Calculated properties

crystal	system	theory	remark	result
wurtzite GaN alloyed with B at 4.17% of the cation sites	(0001) layer biaxially strained by -3%, one Ga46B2N48 quasirandom cell, no configurational averaging	r²SCAN+rVV10	-	V/N_cation 21.07 Å^3; lattice parameter ratio c/a 1.705; internal parameter u averaged over the cell 0.3688; mean in-plane stress (tensile positive) -15.5 GPa
wurtzite Al0.67Sc0.33N with Zn on 18.8% of the cation sites and compensating vacancies on 6.25% of the N sites	0 GPa, one Al23Sc16Zn9N45 quasirandom supercell, spatially uniform +P to −P switching through P6_3/mmc	r²SCAN+rVV10	-	transition-state volume per cation 23.02 Å^3; transition-state c/a ratio 1.319; computed energy gap (at the transition state) 1.10 eV
antipolar orthorhombic (Pbca) ZrO2 with La on 6.25% of the cation sites and compensating vacancies on 1.56% of the O sites, with the dopants filling adjacent cation planes in turn, normal to the polar phase's b axis	fully relaxed Zr30La2O63 supercell	r²SCAN+rVV10	-	V/N_cation 34.30 Å^3
polar orthorhombic (Pca21) Hf0.5Zr0.5O2 with Ge on 6.25% of the cation sites	(001) layer biaxially strained by +1%, one Hf15Zr15Ge2O64 quasirandom cell, no configurational averaging	r²SCAN+rVV10	-	V/N_cation 33.92 Å^3; d_polar, anion average, referenced to fluorite sites 0.225 Å; mean in-plane stress (tensile positive) 3.9 GPa
wurtzite Al0.83Sc0.17N alloyed with Lu at 8.33% of the cation sites	0 GPa, one Al36Sc8Lu4N48 quasirandom supercell, spatially uniform +P to −P switching through P6_3/mmc	r²SCAN+rVV10	-	transition-state volume per cation 21.66 Å^3; transition-state c/a ratio 1.280; computed energy gap (at the transition state) 2.27 eV
polar Pca2₁ Hf0.5Zr0.5O2 containing Gd on 18.8% of cation sites together with compensating O-site vacancies on 4.69% of O sites	relaxed lattice parameters and positions (zero stress), one Hf13Zr13Gd6O61 SQS, no configurational averaging	r²SCAN+rVV10	the polar phase is strongly distorted; a more distorted form of the stress-free polar phase is lower	V/N_cation 34.78 Å^3; d_polar, anion average, referenced to fluorite sites 0.186 Å
Pca21-phase ZrO2 doped with 6.25% Gd and 3.12% Ce (cation-site basis) and containing 1.56% compensating O vacancies (O-site basis)	zero external stress, single Zr29Gd2CeO63 SQS cell, concerted ferroelectric switching via tetragonal geometry	r²SCAN+rVV10	4f levels left out	transition-state volume per cation 34.58 Å^3; computed energy gap (at the transition state) 2.38 eV
polar orthorhombic (Pca21) Hf0.5Zr0.5O2 with Gd on 3.12% of the cation sites, Sc on 3.12% of the cation sites and compensating vacancies on 1.56% of the O sites	stress-free, one quasi-random Hf15Zr15GdScO63 cell, uniform polarization reversal with the polar and spacer layers swapping roles	r²SCAN+rVV10	the band's highest image may be no saddle; another path to the same state is lower; 4f levels left out	transition-state volume per cation 36.07 Å^3; computed energy gap (at the transition state) 3.88 eV
layered hexagonal (held flat) GaN with Zn on 8.33% of the cation sites and Hf on 8.33% of the cation sites	stress-free, one quasi-random Ga40Zn4Hf4N48 cell	r²SCAN+rVV10	-	V/N_cation 22.78 Å^3; lattice parameter ratio c/a 1.409
polar orthorhombic (Pca21) HfO2 with Si on 3.12% of the cation sites and uncompensated vacancies on 3.12% of the O sites	stress-free, one quasi-random Hf31SiO62 cell, lowest unconstrained path found for polarization reversal in 32 formula units	r²SCAN+rVV10	the saddle is unconfirmed	transition-state volume per cation 32.94 Å^3; computed energy gap (at the transition state) 1.54 eV
monoclinic (P21/c) ZrO2 with Sr on 3.12% of the cation sites and compensating vacancies on 1.56% of the O sites	clamped to the polar phase's (111) plane at +3% biaxial strain, in its own lowest orientation, one quasi-random Zr31SrO63 cell	r²SCAN+rVV10	-	V/N_cation 34.65 Å^3; mean in-plane stress (tensile positive) 0.9 GPa
cation-codoped polar orthorhombic ZrO2 containing Lu (3.12% of cation sites) and Ta (3.12% of cation sites)	zero stress, single Zr30LuTaO64 SQS cell, homogeneous polarization switching with polar and spacer layers interchanged	r²SCAN+rVV10	the band's highest image may be no saddle; another path to the same state is lower	transition-state volume per cation 36.88 Å^3; computed energy gap (at the transition state) 4.73 eV
orthorhombic antipolar HfO2 (space group No. 61, Pbca) containing titanium on 6.25% of its cation sites	epitaxial constraint: polar phase (111), biaxial strain +1%, orientation of lowest energy for this phase, 1 SQS, Hf30Ti2O64	r²SCAN+rVV10	-	V/N_cation 33.06 Å^3; mean in-plane stress (tensile positive) 5.3 GPa
polar Pca2₁ HfO2 containing In on 6.25% of cation sites together with compensating O-site vacancies on 1.56% of O sites	zero stress, single Hf30In2O63 SQS, lowest-energy unconstrained switching path found, 32 f.u. reversed	r²SCAN+rVV10	-	transition-state volume per cation 33.35 Å^3; computed energy gap (at the transition state) 4.24 eV
antipolar orthorhombic Pbca Hf0.5Zr0.5O2 with an yttrium cation fraction of 6.25% and a compensating oxygen-vacancy concentration of 1.56% of O sites	epitaxial constraint: polar phase (111), biaxial strain +1%, orientation of lowest energy for this phase, 1 SQS, Hf15Zr15Y2O63	r²SCAN+rVV10	-	V/N_cation 34.05 Å^3; mean in-plane stress (tensile positive) 4.0 GPa
zinc blende AlN with Sc on 45.8% of the cation sites	stress-free, one quasi-random Al26Sc22N48 cell	r²SCAN+rVV10	-	V/N_cation 24.21 Å^3
(Ga, Nb):Hf0.5Zr0.5O2, antipolar orthorhombic Pbca, Ga/(all cations) = 12.5%, Nb/(all cations) = 12.5%	relaxed lattice parameters and positions (zero stress), one Hf12Zr12Ga4Nb4O64 SQS, no configurational averaging	r²SCAN+rVV10	-	V/N_cation 32.34 Å^3
Hf0.5Zr0.5O2 with the monoclinic P21/c structure, La acceptors on 6.25% of the cation sublattice, O-site vacancies (1.56%) providing charge compensation	epitaxial constraint: polar phase (001), biaxial strain -3%, orientation of lowest energy for this phase, 1 SQS, Hf15Zr15La2O63	r²SCAN+rVV10	-	V/N_cation 33.71 Å^3; mean in-plane stress (tensile positive) -13.2 GPa
tetragonal polymorph of ZrO2 (P42/nmc) with germanium replacing 6.25% of the host cations	epitaxial constraint: polar phase (111), biaxial strain +1%, orientation of lowest energy for this phase, 1 SQS, Zr30Ge2O64	r²SCAN+rVV10	-	V/N_cation 33.83 Å^3; mean in-plane stress (tensile positive) 2.0 GPa
polar orthorhombic (Pca21) ZrO2 with Ce on 12.5% of the cation sites, with the dopants filling adjacent cation planes in turn, normal to the polar phase's b axis	stress-free, Zr28Ce4O64 cell	r²SCAN+rVV10	-	V/N_cation 34.87 Å^3; d_polar, anion average, referenced to fluorite sites 0.257 Å
tetragonal (P42/nmc) HfO2 with Si on 6.25% of the cation sites	clamped to the polar phase's (001) plane at +3% biaxial strain, in its own lowest orientation, one quasi-random Hf30Si2O64 cell	r²SCAN+rVV10	the tetragonal cell is distorted, and is tetragonal only on average	V/N_cation 34.47 Å^3; mean in-plane stress (tensile positive) 7.3 GPa
antipolar orthorhombic Pbca Hf0.5Zr0.5O2 with a gadolinium cation fraction of 6.25% and a compensating oxygen-vacancy concentration of 1.56% of O sites	epitaxial constraint: polar phase (001), biaxial strain -2%, orientation of lowest energy for this phase, 1 SQS, Hf15Zr15Gd2O63	r²SCAN+rVV10	-	V/N_cation 33.71 Å^3; mean in-plane stress (tensile positive) 0.0 GPa
wz-AlN:Mg,Si with 12.5% Mg and 12.5% Si as percentages of all cation sites	relaxed lattice parameters and positions (zero stress), one Al36Mg6Si6N48 SQS, no configurational averaging	r²SCAN+rVV10	-	V/N_cation 20.91 Å^3; lattice parameter ratio c/a 1.600; internal parameter u averaged over the cell 0.3820
Hf0.5Zr0.5O2 in the tetragonal P42/nmc structure with Lu replacing 6.25% of the cations, charge-balanced by vacancies on 1.56% of the O sites	epitaxial constraint: polar phase (111), biaxial strain +2%, orientation of lowest energy for this phase, 1 SQS, Hf15Zr15Lu2O63	r²SCAN+rVV10	the tetragonal cell is distorted, and is tetragonal only on average	V/N_cation 34.01 Å^3; mean in-plane stress (tensile positive) 3.4 GPa